Simulation summary

DFT (PBEsol) run on cobalt silicide CoSi2 (space group #225), random substitution of cobalt by copper, c = 12.1/100 per lattice site, or 36% relative to Co sites only finished: shortest distance from Cu to the nearest Cu = 3.77 Å, shortest distance from Cu to the nearest Co = 3.75 Å, shortest distance from Cu to the nearest Si = 2.32 Å, shortest distance from Co to the nearest Co = 3.77 Å, shortest distance from Co to the nearest Si = 2.24 Å, shortest distance from Si to the nearest Si = 2.56 Å